crystal, space group, theory, result
Hf2Mn3Si, C2/m, r²SCAN, enthalpy of formation -0.40 eV atom⁻¹
La3Pt3Bi4, I-43d, r²SCAN+rVV10, unscreened Drude ħω_p 1.63 eV; lowest-energy plasmon 12.77 eV; α_s (opaque sample) 52 %; luminous transmittance of a 10 nm thick film 24 %; mean interband ε″ (800–2500 nm) 23